With TASK, we obtain for H interstitial near the nitrided SiO2/4H-SiC interface on the polar faces (4.9 Å into the 4H-SiC from interface 1, the Si face, (0001), of 4H-SiC against nitrided SiO2, bonded to 1 C + 1 Si at charge +1, bonded to 4 Si at charge -1) (remark: one site in one model; a metastable level in HSE06; its depth differs with its charge; the same calculation in HSE06 missed its lab check) a (0/-1) charge transition level above the VBM of 4H-SiC of 0.72 eV.